DFT results

ωB97M-V//r²SCAN+rVV10 predicts that the reaction Ga* + 3 F* + 3 SiCl4(g) → GaCl3(g) + 3 SiFCl3(g) at the added Ga atom (originally bonded to 6 F) on GaF₃(011̄2) + 1 GaF₃ unit (2.01 nm² supercell) (remark: r2SCAN+rVV10 missed its lab check on which materials etch) has an overall energy of reaction per atom etched of 0.05 eV. transition-state theory on ωB97M-V//r²SCAN+rVV10 with a CCSD(T) cluster correction gives the reaction O-H* + GaMe3 → O-GaMe2* + CH4 (first ligand exchange) on Si(100)-(2×1) with one OH and one H per dimer, all OH on the same side of the dimer row (1.18 nm² supercell) (remark: r2SCAN+rVV10 missed its lab check on barriers) a log10 of the reaction rate per free site in s⁻¹ from the gas at 1 Torr and 100 °C of -1.4, a log10 of the reaction rate per free site in s⁻¹ from the gas at 1 Torr and 200 °C of -1.0, a log10 of the reaction rate per free site in s⁻¹ from the gas at 1 Torr and 300 °C of -0.8, a log10 of the reaction rate per free site in s⁻¹ from the gas at 1 Torr and 400 °C of -0.6, a base-10 logarithm of the rate constant (s⁻¹) at 100 °C, with the adsorbed state as the initial state of -0.4 and a base-10 logarithm of the rate constant (s⁻¹) at 200 °C, with the adsorbed state as the initial state of 2.5. r²SCAN on r²SCAN+rVV10 geometries predicts that a surface Ir atom (bonded to 9 Ir, and to Cl of the adsorbate; 0.1 Å above the adsorbate-free surface's top heavy atom; one of 2 alike) beside intact adsorbed TaCl5 on adsorbate-free Ir (111) facet (adsorbed at a surface density of 0.98 × 10¹⁴ per cm²) has a ground-state partial charge on Ir from Bader analysis of 0.09 e and a QTAIM charge of Ir in the presence of the core hole, including the hole's charge of -0.07 e. r²SCAN+rVV10 gives a surface Ru atom (bonded to 6 Al and 4 Ru, and to F of the adsorbate; level with the adsorbate-free surface's top heavy atom) beside adsorbed atomic F on clean RuAl(110) slab (adsorbed at a surface density of 1.00 × 10¹⁴ per cm²) a distance from Ru to its nearest bonded Al neighbour of 2.51 Å, a longest Ru–Al bond length of 2.76 Å, a minimum Ru–Ru bond length of 2.84 Å, a d_max(Ru–Ru) of 3.04 Å and a surface–adsorbate Ru–F bond length of 2.41 Å. PBEsol predicts that Ti_6 cluster on uncovered β-Mo₂N(001) (lowest-energy 3D or upright configuration) has a shortest Ti-Ti bond length in the cluster of 2.43 Å, a distance to the nearest surface N atom of 1.95 Å, a cluster charge by Bader (QTAIM) partitioning of 3.21 e, a Σm_Hirshfeld over the cluster atoms (spin only) of 0.0 Bohr magnetons and a cluster adhesion energy referenced to the unrelaxed gas-phase cluster in its supported shape (positive means bound) of 18.48 eV. PBEsol on HSE06 geometries gives the Tiᵢ defect in wurtzite GaN (P6₃mc) (charge +3, spin 1/2, about Cs symmetry, nucleus: Ga with 4 N at 1.83 to 2.21 Å, 1 Ti at 2.46 Å and 3 Ga at 2.63 to 2.72 Å, 2.46 Å from the atom with the most spin) a nuclear quadrupole coupling constant (NQCC) of gallium-69 of -54.8 MHz and an atomic spin population (Voronoi partitioning) of 0.048 electrons. r²SCAN-D4/SMD//B3LYP-D4 predicts that the reaction in water from reactants SiF₃(CH₃) and H₃PO₄ to products CH₄ and SiF₃(OP(O)(OH)₂) (pure water as a continuum only, non-dissociated solutes at 1 mol/L) (remark: checked against only a few measurements) has a ΔG at 25 °C of -61.7 kJ mol⁻¹. rev-vdW-DF2//r²SCAN+rVV10 predicts that the reaction Ru(EtCp)2 → C14H17Ru* + H* (by C-H scission; Ru(EtCp)2 = bis(ethylcyclopentadienyl)ruthenium) at a full inhibitor layer of aniline (bound by aniline → C6H6N* + ½ H2; 3.4 per nm²), less one molecule per cell, on bare WC(0001), ending in W (surface cell area 0.88 nm²) (remark: not checked against measurements; crowded by its periodic images) has an activation energy from the adsorbed state of 0.66 eV.